Calculated properties

[DFT-r2SCAN] AlPt₆La₂ [P-3m1, no. 164]: shear modulus μ = 47.1 GPa, Young modulus = 128 GPa, Poisson ratio = 0.36, mass per unit volume = 14.3 g/cm3, inverse volume compressibility = 152 GPa, universal anisotropy index (5G_V/GR + KV/KR − 6) = 0.89